Calculated properties

indium(II) telluride, 2D slab by PBEsol -> average in-plane Young's modulus Y_2D 43.51 N/m